First-principles data

TaMoSe4 (No. 187), constrained to the TaMoS4 lattice by PBE -> DOS within ~0.2 eV of EF 0.465 states/eV per atom
Hf2NbN3 (I4/mmm), +1.2% uniaxial strain along [001] by PBEsol -> DOS within ~0.2 eV of EF 0.342 states/eV per atom, energy relative to the unstrained structure 2.715 meV/atom, uniaxial stress (tension positive) 6.457 GPa